First-principles data

* Sr2Ag3InGa4 in P-4m2: r²SCAN imaginary part of the interband dielectric function at 0.5 eV 89, imaginary part of the interband dielectric function at 0.75 eV 46, imaginary part of the interband dielectric function at 1 eV 29, imaginary part of the interband dielectric function at 1.25 eV 20, imaginary part of the interband dielectric function at 1.5 eV 17, imaginary part of the interband dielectric function at 2 eV 12
* Sn₃(PO₄)₂ in C2/c: r2SCAN + SOC bandgap (r2SCAN, SOC included) 2.72 eV
* InSbTe₃ in P2₁/m: r2SCAN+rVV10 main component Vzz of the EFG tensor at In 1.92 ×10²¹ V/m², indium electric field gradient (EFG) asymmetry parameter 0.85, magnitude of the In quadrupole coupling constant 35.8 MHz, In NQR frequency ν_NQR (highest line) 5.59 MHz, main component Vzz of the EFG tensor at Sb -2.65 ×10²¹ V/m², antimony electric field gradient (EFG) asymmetry parameter 0.59
* Cu₃Ir₄O₁₂ in Im-3: r2SCAN+U Cu 3d PDOS per atom integrated over occupied states 9.3, DOS-weighted average of E − EF over occupied Cu 3d states -3.83 eV, Ir 5d PDOS per atom integrated over occupied states 6.6, DOS-weighted average of E − EF over occupied Ir 5d states -3.92 eV, O 2p PDOS per atom integrated over occupied states 4.9, DOS-weighted average of E − EF over occupied O 2p states -4.66 eV
* Ti₃Pd₅ in P4/mmm: r²SCAN Ti–Pd nearest-neighbor distance 2.61 Å, Pd–Pd nearest-neighbor distance 2.73 Å
* Mn₃Ti₃Sb₂O₁₆ in P1: r2SCAN+U elastic tensor component C11 247 GPa, elastic tensor component C12 94.0 GPa, elastic tensor component C13 81.3 GPa, elastic tensor component C22 224 GPa, elastic tensor component C23 76.9 GPa, elastic tensor component C33 208 GPa
* PuGa₄ in Imma: r²SCAN unscreened Drude plasma energy 2.26 eV, lowest of the three principal unscreened plasma energies 1.83 eV, lowest plasmon frequency 14.12 eV, plasmonic FOM (−Re ε/Im ε) at 633 nm 0.22, opaque-surface solar absorptance α_sol 32 %, fraction of daylight transmitted by a 10-nm-thick film 12 %
* L10 PdAu: r²SCAN CIELAB lightness 80, CIELAB a* 1, yellowness (b*) 6, colour coordinate C* (CIELAB) 6
* ordered Ba₀.₅Sr₁.₅Sn in Pmc2₁: r²SCAN Sr–Sn nearest-neighbor distance 3.32 Å, Ba–Sn nearest-neighbor distance 3.58 Å
* Ta₄Co₅Sb₅ in I-4: r²SCAN Ta 5d PDOS per atom integrated over occupied states 4.1, DOS-weighted average of E − E_VBM over occupied Ta 5d states -2.32 eV, Co 3d PDOS per atom integrated over occupied states 8.0, DOS-weighted average of E − E_VBM over occupied Co 3d states -1.57 eV, Sb 5s PDOS per atom integrated over occupied states 1.5, DOS-weighted average of E − E_VBM over occupied Sb 5s states -9.92 eV
* RbPbMn₂Cl₈ in P-3: HSE highest Mn on-site moment magnitude within atom-centered spheres 4.21 Bohr magnetons, highest Pb on-site moment magnitude within atom-centered spheres 0.14 Bohr magnetons
* La₄GaSeS₂ in P2/m: r2SCAN+rVV10 unscreened Drude plasma energy 2.84 eV, lowest of the three principal unscreened plasma energies 2.61 eV, lowest plasmon frequency 11.52 eV, plasmonic FOM (−Re ε/Im ε) at 633 nm 0.25, opaque-surface solar absorptance α_sol 55 %, fraction of daylight transmitted by a 10-nm-thick film 58 %